We ran PBE0@PBE on a (110) surface slab of SiO₂ (about 12 Å thick) and found that its electron affinity (EA) is 3.00 eV.